Computed values

## Lu₄MnS₇ in #8
DFT (r2SCAN) results
calculated band gap: 1.2 eV

## Hf₂N₂Te in #164
DFT (r2SCAN) results
calculated band gap: 0.0 eV

## BeS in #160
hybrid DFT (HSE06) results
calculated band gap: 4.1 eV
experiment: BeS (F-43m): band gap 5.5 eV

## Zn(H₂PO₂)₂ in #51
hybrid DFT (HSE06) results
calculated band gap: 5.8 eV

## C₁₁H₁₅Cl₂NO₂ in #4
r²SCAN+rVV10 results
calculated band gap: 4.3 eV

## Cs₃Ba₂NpS₆ in #12
hybrid DFT (HSE06) results
calculated band gap: 1.8 eV

## Ca₂NiP₂ in #12
hybrid DFT (HSE06) results
calculated band gap: 0.0 eV

## Eu₂H₂ICl in #99
hybrid DFT (HSE06) results
calculated band gap: 2.5 eV

## C2H9N4NaO3S in P-1
hybrid DFT (HSE06) results
calculated band gap: 4.6 eV

## Cr₂Se₃ in #167
hybrid DFT (HSE06) results
calculated band gap: 0.5 eV

## LiY₃GeS₇ in #173
DFT (r2SCAN) results
calculated band gap: 2.5 eV

## Mn₂NbV₃O₁₂ in #6
hybrid DFT (HSE06) results
calculated band gap: 2.1 eV